Computed values

RbBeCl3 (Cmc2_1), neutral F_{i}, calculated in a cell of 30 atoms; GGA-PBEsol; cell spin magnetic moment: 1 μ_B; maximum local spin moment: 0.226 μ_B